Calculated properties

Rb$_2$PBr$_5$, (100) slab, film thickness ~12 Å, plane indexed on the ordered lattice, Cl replacing the outermost Br atoms by HLE17 → electron affinity 4.53 eV
AgCuGeSe3 in Cc, (010) surface, 6.0 Å film by HISS → electron affinity 5.55 eV
SnI$_2$O$_6$F$_2$ in P2$_1$, No. 4, two-dimensional crystal, layer count 2 by r²SCAN+D3(BJ) (remark: doubtful) → electron affinity 3.56 eV
MoReS$_4$ in Cm, No. 8, two-dimensional crystal, layer count 2 by HSE06+D3(BJ) (remark: doubtful) → electron affinity 4.30 eV
SrLa$_2$SnO$_6$ (001) in P2$_1$/c, No. 14, thickness t = 9.0 Å by r2SCAN meta-GGA → electron affinity 2.75 eV
YAgS$_2$ (110) in C2/m, No. 12, thickness t = 11.5 Å by TASK → electron affinity 2.26 eV
SrSnS$_2$ (010) in Cm, No. 8, thickness t = 8.8 Å by optB86b-vdW → electron affinity 2.87 eV
BeSnSb$_2$, (110) slab, film thickness ~11 Å, plane indexed on the ordered lattice, P replacing the outermost Sb atoms by HSE06 hybrid DFT → electron affinity 4.60 eV
Sr$_2$CaO$_3$ (10-10) in P-3m1, No. 164, thickness t = 9.2 Å by optB86b-vdW → electron affinity 2.49 eV
Pb4S3Se in P21/m, (001) surface, 11.9 Å film by DFT (PBEsol) → electron affinity 3.45 eV
In4AlAs5 in I-4, (100) surface, 9.5 Å film by DFT (PBEsol) → electron affinity 3.95 eV
SnBr2 in P63/m, (10-10) surface, 14.3 Å film by HSE06 hybrid DFT → electron affinity 3.41 eV
ordered In$_{0.5}$Ga$_{0.5}$F$_3$ (11-20) in R-3, No. 148, thickness t = 7.8 Å by r2SCAN meta-GGA → electron affinity 5.81 eV
NiO$_2$ (nickel(IV) oxide) in P6$_3$mc, No. 186, two-dimensional crystal, 1-layer slab by r²SCAN+D3(BJ) → electron affinity 6.91 eV
Cs$_3$AuGe$_4$ (100) in Pmmn, No. 59, thickness t = 7.1 Å by HISS → electron affinity 1.42 eV
Li$_2$O (dilithium oxide) in P4$_2$/mnm, No. 136, (001) face, thickness t = 13.8 Å by r2SCAN meta-GGA → electron affinity 1.42 eV
Ca2CdBi2 in Cmc21, (100) surface, 7.1 Å film by DFT (PBEsol) → electron affinity 3.81 eV
InGaAs2 in P-4m2, (100) surface, 18.7 Å film by mBEEF → electron affinity 4.43 eV
Gd$_2$ZrO$_5$ (001) in Cmcm, No. 63, thickness t = 10.9 Å by HSEsol → electron affinity 0.92 eV
ZnAlNO (100) in Pca2$_1$, No. 29, thickness t = 5.5 Å by HSE06 hybrid DFT → electron affinity 2.73 eV
NaLiSeO$_4$ (100) in I-4, No. 82, thickness t = 7.9 Å by HSE06 hybrid DFT → electron affinity 2.80 eV
CaWO$_4$ (calcium wolframate) in P2/c, No. 13, (010) face, thickness t = 17.3 Å by rev-vdW-DF2 → electron affinity 3.45 eV
ZnAlPS (11-20) in R3m, No. 160, thickness t = 13.4 Å by r²SCAN+D3(BJ)-ATM → electron affinity 3.90 eV
BiSbTe$_3$ in P2$_1$/m, No. 11, two-dimensional crystal, 1-layer slab by r²SCAN+D3(BJ) → electron affinity 4.24 eV